compound  space group  functional  C_abs/V of a small sphere in water (400–700 nm) [μm²/μm³]  C_abs/V of a small sphere in water (700–1350 nm) [μm²/μm³]
FeMnTiHf  P4mm  DFT-r2SCAN  14  7.4
ScZr2ZnN  P4/mmm  DFT-r2SCAN  12  4.4
Ti (titanium)  P6₃/mmc  DFT-r2SCAN  14  4.8
Zr4GaP  P4/mcc  DFT-r2SCAN  16  4.7